Calculated properties

According to MACE-MPA-0 (machine-learned potential), SnGe3S2Se2 (space group Imm2) (under an applied pressure of 2 GPa) has a volume of 22 Å³/atom.
At the rev-vdW-DF2 level, MgPb2O3 (space group P4mm) shows a volume of 18 Å³/atom.